Formula	Case	Method	Remark	Result
amorphous SiO2 with 4.1 OH per nm²	(ethylcyclopentadienyl)(pyrrolyl)ruthenium adsorbed on a full inhibitor layer of bis(dimethylamino)dimethylsilane (bound by SiMe2(NMe2)2 + H* → SiC4H12N* + C2H7N; 2.1 per nm²), 1.45 nm² cell, gas at 10 Pa	transition-state theory on HSE06-D3(BJ)//r²SCAN+rVV10	not checked against measurements; one patch of a glass that a learned potential made; the slab has a lower form; with estimated vibrations	log10 θ$_{eq}$ of the intact molecule at 250 °C, neglecting reactions -7.9
bare Ru(0001)	tetrakis(dimethylamido)hafnium adsorbed on a full inhibitor layer of 1,3-dimethylimidazol-2-ylidene (bound by IMe → C5H7N2* + ½ H2; 3.8 per nm²), 1.57 nm² cell, gas at 10 Pa	transition-state theory on optB88-vdW//r²SCAN+rVV10	not checked against measurements; with estimated vibrations	log10 θ$_{eq}$ of the intact molecule at 250 °C, neglecting reactions -7.7
amorphous Al$_{2}$O$_{3}$ with 7.2×10¹⁴ OH/cm²	MoF6 adsorbed on a full inhibitor layer of ethanol (bound by EtOH + OH* → C2H5O* + H2O; 5.4 per nm²), less one molecule per cell,, 1.11 nm² periodic slab, gas held at 10 Pa	transition-state theory on r²SCAN+rVV10	not checked against measurements; one patch of a glass that a learned potential made; the slab has a lower form; with estimated vibrations	log10 θ$_{eq}$ of the intact molecule at 400 °C, neglecting reactions -8.4
amorphous Si3N4 with 4.3 NH2 and 4.3 NH per nm², carrying the product of Ru(tmm)(CO)3 → Ru(tmm)(CO)2* + CO	H2 adsorbed, 1.16 nm² periodic slab, gas held at 10 Pa	transition-state theory on HSE06-D3(BJ)//r²SCAN+rVV10	not checked against measurements; one patch of a glass that a learned potential made; the slab has a lower form	log10 θ$_{eq}$ of the intact molecule at 250 °C, neglecting reactions -7.7
clean Si(100)-p(2×2) with buckled dimers	SiCl4 adsorbed, 1.18 nm² periodic slab, gas held at 10 Pa	transition-state theory on rev-vdW-DF2//r²SCAN+rVV10	this method missed its lab check on desorption	log10 θ$_{eq}$ of the intact molecule at 250 °C, neglecting reactions -8.3
clean C54-TiSi$_{2}$(001)	MoCl5 adsorbed on a full inhibitor layer of aniline (bound by aniline → C6H6N* + H*; 4.5 per nm²), 1.57 nm² periodic slab, gas held at 10 Pa	transition-state theory on rev-vdW-DF2//r²SCAN+rVV10	not checked against measurements; the adsorbed precursor is ionized, so this holds only at about one per cell; the slab has a lower form; with estimated vibrations	log10 θ$_{eq}$ of the intact molecule at 400 °C, neglecting reactions -7.8
bare Cu(111)	HfCl4 adsorbed on a full inhibitor layer of 1,2,4-triazole (bound by triazole → C2H2N3* + ½ H2; 5.4 per nm²), less one molecule per cell,, 1.48 nm² cell, gas at 10 Pa	transition-state theory on rev-vdW-DF2//r²SCAN+rVV10	not checked against measurements; the inhibitors move aside, over an unknown barrier; with estimated vibrations	log10 θ$_{eq}$ of the intact molecule at 250 °C, neglecting reactions -0.1
bare TiN(100)	tetrakis(dimethylamido)zirconium adsorbed on a full inhibitor layer of acetylacetone (enol) (bound by Hacac → C5H7O2* + ½ H2; 3.4 per nm²), 1.78 nm² cell, gas at 10 Pa	transition-state theory on optB88-vdW//r²SCAN+rVV10	not checked against measurements; its electronic state is in doubt; with estimated vibrations	log10 θ$_{eq}$ of the intact molecule at 250 °C, neglecting reactions -7.2